{"compound": "triclinic NaCa3Mn4HSi8O23", "space_group": "P1, No. 1", "method": "r²SCAN+U", "density [g/cm³]": 3.44}